Computed values

tetragonal Al2Fe2PdRhZr2 (P-4m2), keeping the Ti2Fe2RhPdAl2 lattice by DFT (r2SCAN) → calculated E_gap 0.00 eV
orthorhombic AlFe5Ti6 (Immm), at 12 GPa by rSCAN → near-Fermi-level density of states (DOS, window half-width ≈ 0.4 eV) 0.667 states/eV per atom